| Formula | Space group | System | Functional | Remark | Result | experiment |
|---|---|---|---|---|---|---|
| Hf$_4$Sc$_3$NdO$_{14}$ | #166 | - | HSE06 | 4f levels left out | computed E$_g$ (direct) 4.15 eV | - |
| InO$_3$H$_3$ | #148 | start: r²SCAN | GW (G0W0@r2SCAN) | - | computed energy band gap 5.6 eV | InO3H3 (Im-3): band gap 5.15 eV |
| Ca$_4$GeN$_4$ | #14 | point defect C$_\text{i}$ | r2SCAN, against HSE06's band edges | - | depth of the donor charge transition level from the CBM 0.74 eV; acceptor level above the VBM 2.06 eV; deepest defect transition level, from the nearer of the VBM and CBM 1.15 eV | - |
| luzonite AlGa$_3$As$_4$ | #215 | - | a fit to the RPA's screening (on r2SCAN's bands) | - | screening parameter 1.18 Å⁻¹ | - |
| Al$_2$Ag$_3$Rb | #63 | point defect O$_\text{i}$ | BEEF-vdW | - | E$_{bind}$ (single O interstitial) 3.23 eV; relaxation volume of one O interstitial 11.1 Å3; change in total magnetic moment of the cell on adding one O atom 0.00 Bohr magnetons | - |
| FeGe | Pnma | - | r2SCAN | - | calculated density 7.72 g/cm^3; formation energy ΔE$_{cp}$ relative to the most competing phases 113 meV/atom; cohesive energy 4.21 eV per atom; density of states at the Fermi level 0.33 per eV per atom | - |
| LiNdBi | Pnma | - | r2SCAN+rVV10 | - | modulus of rigidity 30 GPa; modulus of elasticity 75 GPa | - |
| CuAu-I-type PtMn | - | (112) surface plane | r2SCAN | - | electron work function 4.4 eV | - |